wurtzite ZnO [P6_3mc], nearest-neighbor V_O–V_Zn pair, charge +1, spin 1/2, about C1 symmetry, nucleus: Zn with 4 O at 1.93 to 2.00 Å, 2.0 Å from the atom with the most spin, the lower in isotropic coupling's size of 2 such by HSE06 → ⁶⁷Zn electric quadrupole coupling e²qQ/h 17.4 MHz, EFG asymmetry (V_xx − V_yy)/V_zz 0.48, integrated spin magnetization in the atom's Voronoi volume 0.005 electrons, PAW-sphere s spin population of the atom -0.004 electrons, local p-channel spin population (PAW-sphere projection) -0.006 electrons, N_d↑ − N_d↓ in the atom's PAW sphere 0.015 electrons